HSE06@PBE predicts that the (11-20) surface of alpha-LiGaO2 (space group R-3m) (7.3 Å film) has an EA of 3.01 eV.
PBE predicts that a neutral Al-site vacancy (V_{Al}) (site 2 of 2) in Ga4Al2N5P (space group P3m1) (36-atom cell, from the pure elements) has a formation enthalpy of 6.36 eV.
PBE+D3(BJ) gives an isolated sheet of Bi3SbTe6 (space group Cm) (2 layers) (remark: doubtful) an EA of 4.36 eV.
PBE gives Pb2HfTiO6 (space group Pmm2) a lattice parameter a of 4.060 Å, a lattice parameter b of 8.015 Å and a unit-cell edge length c of 4.302 Å.